DFT results

K2LiScI3Br3 (Cm) was studied in r2SCAN+D3(BJ)-ATM (remark: doubtful), where its electron effective mass equals 2.31 m_0. NaBeP (P4/nmm) was studied in PBEsol+SOC (remark: doubtful), where its electron effective mass equals 0.42 m_0. CsTlK$_2$I$_4$ (P2/m) was studied in DFT (PBEsol), where its electron effective mass equals 0.53 m_0. Within DFT-LDA, yttrium orthoniobate (YNbO$_4$) (P2/c) is found to have an electron effective mass of 1.85 m_0. CsRbNaIrCl6 (F-43m) was studied in DFT-LDA, where its electron effective mass equals 0.61 m_0. Within vdW-DF3-opt1, H$_2$BiSbS$_4$ (Cm) is found to have an electron effective mass of 0.42 m_0. Within r2SCAN+rVV10, Sr$_2$Pb$_4$Te$_5$S (C2/m) is found to have an electron effective mass of 0.20 m_0. Within HLE17, Ga2Al3P2As3 (R3m) is found to have an electron effective mass of 0.16 m_0. Within DFT-LDA, HfZr2S4Se2 (P-3m1) (remark: doubtful: the gap is so narrow that the bands may be inverted) is found to have an electron effective mass of 0.43 m_0. Within r2SCAN meta-GGA, RbKMgH$_4$ (I4mm) is found to have an electron effective mass of 0.47 m_0. Cd$_4$ZnSeTe$_4$ (R3m) was studied in DFT (PBEsol), where its electron effective mass equals 0.05 m_0. Within HSE06 hybrid DFT, KAgZrF$_6$ (P312) is found to have an electron effective mass of 0.73 m_0. Within HISS, Al$_6$P$_2$As$_3$Sb (P$\bar{4}$m2) (remark: doubtful) is found to have an electron effective mass of 0.31 m_0. Within DFT (PBEsol), GaSnO$_3$ (P$\bar{3}$1m) is found to have an electron effective mass of 0.21 m_0. Within r2SCAN+D3(BJ)-ATM, MgZnSe$_2$ (Pmc2$_1$) is found to have an electron effective mass of 0.18 m_0. Within rVV10, Al$_4$Te$_4$BrClI$_2$ (P1) is found to have an electron effective mass of 0.35 m_0. Within BEEF-vdW, CdZn$_3$SeTe$_3$ (R3m) is found to have an electron effective mass of 0.07 m_0. Pb$_3$ZnS$_3$Te (R3m) was studied in TASK, where its electron effective mass equals 0.53 m_0. Within r2SCAN meta-GGA, Na3GaI4 (I4/mmm) is found to have an electron effective mass of 0.30 m_0. YSbO$_3$ (R3m) was studied in LAK, where its electron effective mass equals 0.65 m_0. Cs$_2$KInBr$_2$Cl$_2$ (P2/m) was studied in HLE16, where its electron effective mass equals 1.07 m_0. Within r2SCAN meta-GGA, MgPbSSe (C2/m) is found to have an electron effective mass of 0.32 m_0. Within DFT (PBEsol), KGaS$_3$ (Cmc2$_1$) is found to have an electron effective mass of 0.35 m_0. Within DFT (PBEsol), TlPbGaCl6 (P3) is found to have an electron effective mass of 0.80 m_0. Na$_2$In$_2$SiGe$_3$O$_{12}$ (P1) was studied in HLE16, where its electron effective mass equals 0.47 m_0. Ac$_4$N$_2$Se$_3$ (C2/m) was studied in HSE06 hybrid DFT (remark: doubtful: it relaxed to a cell whose proportions differ from the given one's by over 8%), where its electron effective mass equals 0.89 m_0. Within DFT (PBEsol), ScAlPAs (R3m) is found to have an electron effective mass of 1.40 m_0. Within vdW-DF3-opt2, Ge4RuP4 (P1) (remark: doubtful) is found to have an electron effective mass of 0.25 m_0. Within DFT-LDA, CaTlSeCl (R3m) is found to have an electron effective mass of 1.17 m_0. Within DFT-LDA, Cs$_4$IF$_3$ (Pm$\bar{3}$m) is found to have an electron effective mass of 0.42 m_0. YAgSSe (Cmm2) was studied in r2SCAN+D3(BJ)-ATM, where its electron effective mass equals 0.39 m_0. B$_2$Al$_4$Sb$_5$As (P3m1) was studied in HSE06 hybrid DFT, where its electron effective mass equals 0.15 m_0.